{"formula": "ligand-exchange equilibrium [SbF₂(OH)₄]⁻ + HF ⇌ [SbF₃(OH)₃]⁻ + H₂O in water", "xc": "ωB97M-V/SMD//B3LYP-D4 with no outer waters", "remark": "not checked against measurements, and ωB97M-V/SMD's mean absolute error on binding constants is 8.1 log units", "log K_eq at 25 °C": 6.5, "ΔG° of reaction at 25 °C [kJ/mol]": -37.1}
{"formula": "reaction of [Hf(OH)₄(H₂O)₂] with C₂H₅NO₂ in water to give [Hf(C₂H₅NO₂)(OH)₄(H₂O)] and H₂O", "case": "ligand, in any protonation state: glycinate", "xc": "ωB97M-V/SMD//B3LYP-D4 with 12 explicit outer waters plus a DLPNO-CCSD(T) correction found without them", "remark": "not checked against measurements, and ωB97M-V/SMD's mean absolute error on binding constants is 1.8 log units", "log K_eq at 25 °C": 1.5}